DFT results

PET-OMAD-S (machine-learned potential) run on BeMgSi2As4 [I-4] finished: formation energy = -0.20 eV/atom